First-principles data

Task: estimate the ωB97M-V//ωB97X-D3(BJ) result for gaseous ZnCl(OAc) (name: (acetato)chlorozinc) (remark: not checked against measurements).
Answer: vertical ionization energy 10.99 eV, adiabatic ionization energy (the cation is rearranged) 10.29 eV, adiabatic electron affinity 0.81 eV and anion vertical detachment energy 2.11 eV

Q: What does r²SCAN-D4//ωB97X-D3(BJ) give for gaseous SnClBr (name: bromochlorotin) (remark: not checked against measurements)?
A: The vertical ionization energy is 9.74 eV, the adiabatic ionization energy is 9.58 eV, the vertical electron affinity is 1.47 eV, the adiabatic electron affinity is 1.71 eV and the anion vertical detachment energy is 1.81 eV.

Task: estimate the B2GP-PLYP-D3(BJ)//ωB97X-D3(BJ) result for gaseous GeMe(NH2)2 (name: diamido(methyl)germanium) (remark: not checked against measurements).
Answer: vertical ionization energy 6.96 eV, adiabatic ionization energy 5.83 eV, vertical electron affinity 0.58 eV, adiabatic electron affinity 1.33 eV and anion vertical detachment energy 2.22 eV

Task: estimate the ωB97M-V//ωB97X-D3(BJ) result for gaseous MoO2S (name: dioxosulfidomolybdenum) (remark: not checked against measurements).
Answer: vertical ionization energy 9.82 eV, adiabatic ionization energy 9.51 eV, vertical electron affinity 3.23 eV, adiabatic electron affinity 3.54 eV and anion vertical detachment energy 3.81 eV

Task: estimate the CCSD(T)//ωB97X-D3(BJ) result for gaseous GeBr2I2 (name: dibromodiiodogermane).
Answer: vertical ionization energy 9.70 eV

Q: What does B2GP-PLYP-D3(BJ)//ωB97X-D3(BJ) give for gaseous H2S (name: hydrogen sulfide)?
A: The vertical ionization energy is 10.32 eV.

Task: estimate the ωB97M-V//ωB97X-D3(BJ) result for gaseous TaCl(OEt) (name: chloro(ethoxo)tantalum) (remark: not checked against measurements; a ground state's spin is unsure; spin-contaminated).
Answer: vertical ionization energy 7.49 eV, adiabatic ionization energy 7.20 eV, vertical electron affinity 0.73 eV and adiabatic electron affinity 0.83 eV

Q: What does B2GP-PLYP-D3(BJ)//ωB97X-D3(BJ) give for gaseous RhCl(CO)3 (name: tricarbonylchlororhodium) (remark: not checked against measurements)?
A: The vertical ionization energy is 9.46 eV, the adiabatic ionization energy is 9.33 eV, the vertical electron affinity is 1.05 eV, the adiabatic electron affinity is 1.72 eV and the anion vertical detachment energy is 2.63 eV.

Q: What does r²SCAN-D4//ωB97X-D3(BJ) give for gaseous InMe(Me-amd) (name: (N,N'-dimethylacetamidinato)(methyl)indium) (remark: not checked against measurements)?
A: The vertical ionization energy is 6.49 eV, the adiabatic ionization energy is 5.51 eV, the vertical electron affinity is 0.61 eV, the adiabatic electron affinity is 1.16 eV and the anion vertical detachment energy is 1.46 eV.

Q: What does B2GP-PLYP-D3(BJ)//ωB97X-D3(BJ) give for gaseous ScCl3(NHMe2) (name: trichloro(dimethylamine)scandium) (remark: not checked against measurements)?
A: The vertical ionization energy is 10.72 eV, the adiabatic ionization energy (the cation is in loosely held pieces) is 9.59 eV, the adiabatic electron affinity is 0.40 eV and the anion vertical detachment energy is 1.22 eV.

Q: What does r²SCAN-D4//ωB97X-D3(BJ) give for gaseous HfCl(NH2) (name: amidochlorohafnium) (remark: not checked against measurements; the spin-orbit correction may lower a closed shell slightly too much)?
A: The vertical ionization energy is 7.24 eV, the adiabatic ionization energy is 6.69 eV, the vertical electron affinity is 0.64 eV and the adiabatic electron affinity is 0.70 eV.

Q: What does B2GP-PLYP-D3(BJ)//ωB97X-D3(BJ) give for gaseous AlMe2(GeH3) (name: (germyl)dimethylaluminium) (remark: not checked against measurements)?
A: The vertical ionization energy is 9.12 eV, the adiabatic ionization energy is 8.25 eV, the adiabatic electron affinity is 0.46 eV and the anion vertical detachment energy is 1.23 eV.

Task: estimate the PBE0-D3(BJ)//ωB97X-D3(BJ) result for gaseous MgI(OH) (name: hydroxoiodomagnesium) (remark: not checked against measurements).
Answer: vertical ionization energy 9.56 eV, adiabatic ionization energy 9.44 eV, vertical electron affinity 0.34 eV, adiabatic electron affinity 0.94 eV and anion vertical detachment energy 1.74 eV

Q: What does ωB97M-V//ωB97X-D3(BJ) give for gaseous TiCl3(StBu) (name: (tert-butanethiolato)trichlorotitanium) (remark: not checked against measurements)?
A: The vertical ionization energy is 9.40 eV, the vertical electron affinity is 2.40 eV, the adiabatic electron affinity is 2.89 eV and the anion vertical detachment energy is 3.22 eV.

Task: estimate the PBE0-D3(BJ)//ωB97X-D3(BJ) result for gaseous GaMeF (name: fluoro(methyl)gallium) (remark: not checked against measurements).
Answer: vertical ionization energy 8.39 eV, adiabatic ionization energy 7.30 eV, vertical electron affinity 1.20 eV, adiabatic electron affinity 1.54 eV and anion vertical detachment energy 1.76 eV

Q: What does PBE0-D3(BJ)//ωB97X-D3(BJ) give for gaseous LaBr2 (name: lanthanum dibromide)?
A: The vertical ionization energy is 6.02 eV.